Calculated properties

* Rb3Ho2ErTe6 [C2/m]: hybrid DFT (HSE06) (remark: 4f levels left out) computed band gap 1.96 eV